Computed values

Within r²SCAN, Sr2RhCu3 (Fmmm, orthorhombic) is found to have an ε1 at 633 nm of 1.3 and an ε″(633 nm) of 14.
Within r²SCAN, V7Mo3Cr2 (I4/mmm) is found to have an ε1 at 633 nm of 2.8 and an ε″(633 nm) of 29.
Y3InN (Pm-3m, cubic) was studied in r²SCAN, where its ε1 at 633 nm equals 3.3 and its ε″(633 nm) equals 25.
Within r²SCAN, Cu5PdS4 (Pmmn) is found to have an ε1 at 633 nm of -0.44 and an ε″(633 nm) of 4.5.